{"formula": "hexagonal NbKTe2", "sg": "P63/mmc, #194", "xc": "DFT-r2SCAN", "G-modulus [GPa]": 28, "tensile modulus [GPa]": 70}